Li2RuTeO6 (Pnn2)
functional: r²SCAN
opposite-spin valence band edge below the VBM: 0.55 eV
width of the fully spin-polarized energy window above the CBM: 1.42 eV

magnesium gallium chromium selenide Mg3Ga2Cr12Se24 (I-4m2, #119)
functional: r²SCAN
opposite-spin valence band edge below the VBM: 0.25 eV
width of the fully spin-polarized energy window above the CBM: 0.13 eV

zinc manganese gallium oxide ZnMn2GaO6 (P1, #1)
functional: r²SCAN+U
opposite-spin valence band edge below the VBM: 1.19 eV
width of the fully spin-polarized energy window above the CBM: 2.00 eV

sodium strontium chromium oxide NaSrCrO4 (P21/m, #11)
functional: r²SCAN+U
opposite-spin valence band edge below the VBM: 2.14 eV
width of the fully spin-polarized energy window above the CBM: 0.83 eV

SrCuV2O7 (Pnma)
functional: r²SCAN+U
opposite-spin valence band edge below the VBM: 0.25 eV
width of the fully spin-polarized energy window above the CBM: 0.89 eV

cesium europium tin selenide Cs4EuSn3Se9 (R3, #146)
functional: r²SCAN+rVV10
opposite-spin valence band edge below the VBM: 1.91 eV
width of the fully spin-polarized energy window above the CBM: 0.01 eV

C14H28CoN2O12 (P-1, #2)
functional: r²SCAN+U+rVV10
opposite-spin valence band edge below the VBM: 0.12 eV
width of the fully spin-polarized energy window above the CBM: 0.02 eV

Am1 H8 K1 N4 (C2/c, #15)
functional: r²SCAN
opposite-spin valence band edge below the VBM: 1.75 eV
width of the fully spin-polarized energy window above the CBM: 0.99 eV

Br4 I3 Se1 V3 (P1, #1)
functional: r²SCAN+U+rVV10
opposite-spin valence band edge below the VBM: 0.15 eV
width of the fully spin-polarized energy window above the CBM: 1.36 eV

ordered Na1.5Li1.5TiF6 (P-1, #2)
functional: r²SCAN+U
opposite-spin valence band edge below the VBM: 4.56 eV
width of the fully spin-polarized energy window above the CBM: 0.65 eV

rubidium iridium fluoride Rb3IrF7 (Cm, #8)
functional: r²SCAN
opposite-spin valence band edge below the VBM: 0.27 eV
width of the fully spin-polarized energy window above the CBM: 2.53 eV

AgPu4O12 (P-1)
functional: r²SCAN+U
opposite-spin valence band edge below the VBM: 0.82 eV
width of the fully spin-polarized energy window above the CBM: 0.14 eV

F5 Na1 O1 Pu1 Rb2 (I4mm, #107)
functional: r²SCAN+U
opposite-spin valence band edge below the VBM: 1.29 eV
width of the fully spin-polarized energy window above the CBM: 1.32 eV

cesium chromium sulfide CsCr3S5 (C2/m, #12)
functional: r²SCAN
opposite-spin valence band edge below the VBM: 0.23 eV
width of the fully spin-polarized energy window above the CBM: 0.06 eV

cesium copper fluoride Cs2CuF8 (C2/m, #12)
functional: r²SCAN
opposite-spin valence band edge below the VBM: 0.52 eV
width of the fully spin-polarized energy window above the CBM: 0.52 eV

thallium indium plutonium chloride TlIn2PuCl6 (P21/c, #14)
functional: r²SCAN+U
opposite-spin valence band edge below the VBM: 0.40 eV
width of the fully spin-polarized energy window above the CBM: 1.12 eV

chromium titanium tin oxide CrTiSnO6 (P42nm, #102)
functional: r²SCAN+U
opposite-spin valence band edge below the VBM: 0.24 eV
width of the fully spin-polarized energy window above the CBM: 1.69 eV

CeGdH2Br4 (P-6m2)
functional: r²SCAN+rVV10
opposite-spin valence band edge below the VBM: 1.82 eV
width of the fully spin-polarized energy window above the CBM: 0.81 eV

Cr2 Ge1 O6 Zn1 (R3, #146)
functional: r²SCAN+U
opposite-spin valence band edge below the VBM: 1.05 eV
width of the fully spin-polarized energy window above the CBM: 0.57 eV

vanadium(III) oxyfluoride (VOF) (Pmn21, #31)
functional: r²SCAN+U
opposite-spin valence band edge below the VBM: 2.51 eV
width of the fully spin-polarized energy window above the CBM: 1.46 eV

lithium barium cerium bromide LiBaCeBr6 (P-31c, #163)
functional: r²SCAN+U
opposite-spin valence band edge below the VBM: 1.40 eV
width of the fully spin-polarized energy window above the CBM: 0.86 eV

Cr2 Fe3 Mn1 O24 P6 (P1, #1)
functional: r²SCAN+U
opposite-spin valence band edge below the VBM: 0.73 eV
width of the fully spin-polarized energy window above the CBM: 0.55 eV

thallium silver plutonium sulfide TlAgPuS3 (Cmcm, #63)
functional: r²SCAN
opposite-spin valence band edge below the VBM: 0.15 eV
width of the fully spin-polarized energy window above the CBM: 1.19 eV

potassium gadolinium bromide K3GdBr6 (C2, #5)
functional: r²SCAN+rVV10
opposite-spin valence band edge below the VBM: 0.05 eV
width of the fully spin-polarized energy window above the CBM: 1.08 eV

AgMoF6 (P-1)
functional: r²SCAN+U
opposite-spin valence band edge below the VBM: 0.49 eV
width of the fully spin-polarized energy window above the CBM: 0.59 eV

Li2 Mn1 O7 P2 (P21/c, #14)
functional: r²SCAN+U
opposite-spin valence band edge below the VBM: 1.49 eV
width of the fully spin-polarized energy window above the CBM: 0.42 eV

potassium iron oxide K9Fe2O7 (P213, #198)
functional: r²SCAN+U
opposite-spin valence band edge below the VBM: 0.26 eV
width of the fully spin-polarized energy window above the CBM: 0.37 eV

C4 Ca2 Fe1 Mg1 O12 (P-1, #2)
functional: r²SCAN+U
opposite-spin valence band edge below the VBM: 1.03 eV
width of the fully spin-polarized energy window above the CBM: 0.73 eV

sodium thallium uranium bromide NaTlUBr6 (P-31c, #163)
functional: r²SCAN+U
opposite-spin valence band edge below the VBM: 0.37 eV
width of the fully spin-polarized energy window above the CBM: 1.01 eV

promethium iron oxide Pm3FeO6 (Cmc21, #36)
functional: r²SCAN+U
opposite-spin valence band edge below the VBM: 0.24 eV
width of the fully spin-polarized energy window above the CBM: 1.25 eV

strontium calcium americium oxide Sr2CaAmO6 (P21/c, #14)
functional: r²SCAN
opposite-spin valence band edge below the VBM: 0.86 eV
width of the fully spin-polarized energy window above the CBM: 1.45 eV

rubidium plutonium titanium selenide Rb3Pu2TiSe6 (C2/m, #12)
functional: r²SCAN+rVV10
opposite-spin valence band edge below the VBM: 1.41 eV
width of the fully spin-polarized energy window above the CBM: 0.65 eV